Simulation summary

formula & system & functional & remark & result \\
\hline
crystalline Ta3TiN4 on amorphous ZrO2 with 7 O/nm² between them & - & r²SCAN & a learned potential made the glass & separated-electrode WF 6.703 eV \\
P63/mmc MnSb(10-11) on P63/mmc InSe(0001) & - & r²SCAN+rVV10 with HSE06 band edges & this method failed a lab check: a barrier's change between two metals on one substrate & n-type Schottky barrier height 0.62 eV; p-type Schottky barrier height 0.51 eV \\
In0.625Al0.375As0.75P0.25/InP on InP(001) & - & HSE06 + SOC & - & electron barrier from In0.625Al0.375As0.75P0.25 into InP -0.159 eV; hole barrier from In0.625Al0.375As0.75P0.25 into InP 0.175 eV; theoretical band gap E_g of In0.625Al0.375As0.75P0.25 1.369 eV; theoretical band gap E_g of InP 1.384 eV \\
cubic TiIr3 (100)/cubic SnF3 (100) interface & - & r²SCAN+rVV10 & this method failed a lab check: work of separation & separation work 1.33 J/m² \\
P63/mmc Co(10-11) on I4/mmm Ca4Bi2O(001) & - & r²SCAN+rVV10 & this method failed a lab check: work of separation & separation work 1.66 J/m² \\
VSi2 on Si(110), with segregated Au & - & r²SCAN with HSE06 band edges & this method failed its lab check & n-type Schottky barrier height 0.61 eV; p-type Schottky barrier height 0.50 eV \\
In0.8125Al0.1875P/In0.75Al0.25As0.9375P0.0625 on InP(001) & - & HSE06 + SOC & - & electron barrier from In0.8125Al0.1875P into In0.75Al0.25As0.9375P0.0625 -0.342 eV; hole barrier from In0.8125Al0.1875P into In0.75Al0.25As0.9375P0.0625 -0.398 eV; theoretical band gap E_g of In0.8125Al0.1875P 1.676 eV; theoretical band gap E_g of In0.75Al0.25As0.9375P0.0625 0.936 eV \\
Cr3Ge/GaN (000-1) Schottky contact & - & r²SCAN & - & interface energy per unit area 2.94 J/m² \\
PdGe(001)/Ge(111) contact with C dopant atoms on interfacial Ge sites & 1.2×10¹⁴ per cm² & HSE06 & another sort of site lies lower; an idealized interface; the same calculation in r2SCAN failed its lab check & ΔE_seg (bulk Ge → interface) -0.54 eV; E(solute at interface) − E(solute in bulk PdGe) -2.49 eV; partition energy ΔE_part (PdGe − Ge) 1.95 eV \\
interface between CuAu (101) and Sn-terminated SrSnO3 (010) (orthorhombic perovskite type) & - & r²SCAN+rVV10 & - & separation between the metal and substrate slabs 2.00 Å \\
Pm-3m VIr3(110) on P42/mnm SnO2(100) & - & r²SCAN+rVV10 & this method failed a lab check: work of separation & separation work 2.68 J/m² \\
SrSnO3/BaTiO3, strained to La0.5Bi0.5ScO3 (001) & - & a dielectric-dependent hybrid + SOC & - & hole barrier from SrSnO3 into BaTiO3 -0.973 eV; theoretical band gap E_g of SrSnO3 4.303 eV; theoretical band gap E_g of BaTiO3 3.119 eV \\
4H-SiC covered by Si0.9Ga0.1O1.67N0.19 & - & dielectric-dependent PBE0 & a learned potential made the glass & theoretical band gap of the dielectric 8.171 eV \\
orthorhombic Sr2Ta2O7 (010)/cubic CuBr (110) interface & - & r²SCAN+rVV10 & - & separation work 0.55 J/m²; shortest interatomic distance across the interface 1.95 Å; interface dipole potential -0.91 eV \\
hexagonal CuS (0001)/hexagonal Ti5Si3 (0001) interface & - & r²SCAN+rVV10 & - & separation work 3.87 J/m²; shortest interatomic distance across the interface 2.32 Å; contact potential difference Φ(CuS) − Φ(Ti5Si3) 0.76 eV \\
TiAl(101) on YAlO3(010) (orthorhombic perovskite structure) & - & r²SCAN+rVV10 & - & separation between the metal and substrate slabs 1.59 Å \\
hexagonal LiPd (0001)/rhombohedral Bi2Se3 (0001) interface & - & r²SCAN+rVV10 & - & shortest interatomic distance across the interface 2.35 Å; interface dipole potential -0.66 eV \\
TiSi2/AlAs (110) Schottky contact & - & r²SCAN with HSE06 band edges & this method failed a lab check: a barrier's change between two contacts on one III–V crystal; this method failed a lab check: a barrier's change between two nitrides or other such compounds on Si or Ge & n-type Schottky barrier height 0.88 eV; p-type Schottky barrier height 1.12 eV \\
interface between Ca (001) and HfSiO4 (100) (zircon type) & - & r²SCAN+rVV10 with HSE06 band edges & - & n-type Schottky barrier height 1.44 eV \\
tetragonal GeO2 (100)/trigonal Ge2Sb2Te5 (0001) interface & - & r²SCAN+rVV10 with HSE06 band edges & - & hole barrier from GeO2 into Ge2Sb2Te5 -3.80 eV; electron barrier from Ge2Sb2Te5 into GeO2 -0.38 eV \\
amorphous Ge0.7Ti0.3O2 on 4H-SiC & - & r²SCAN & a learned potential made the glass & ρ (insulator) 3.345 g/cm³; optical dielectric constant of the insulator 2.861 \\
the interface of MoSi2(110) on Si(111) & - & HSE06 & an idealized interface; the same calculation in r2SCAN failed its lab check & electron injection barrier at the contact 0.44 eV; Schottky barrier height for holes 0.71 eV \\
Fm-3m Ir(110) on Pnma SrIn2O4(001) & - & r²SCAN+rVV10 & - & shortest interatomic distance across the interface 1.97 Å; interface dipole potential 1.23 eV \\
P-3m1 SrZn2As2(0001) on Pnma BiF3(100) & - & r²SCAN+rVV10 & - & separation work 0.73 J/m²; shortest interatomic distance across the interface 2.04 Å; interface dipole potential -0.31 eV \\